## 3C-silicon carbide, cadmium dopant on a carbon site (CdC), +1 charge state with 3 unpaired e⁻
PBEsol (partly with r²SCAN force constants) + T-matrix results
remark: not checked against measurements; the defect's scattering is probably a little low; a charged defect's resonance can depend on the cell's size; leaves out scattering by the defect's spin or reorientation; from a small supercell, whose images affect the defect strongly
ν_res, lowest resonant scattering frequency of phonons, sharp or broad, from phase shifts: 2.1 THz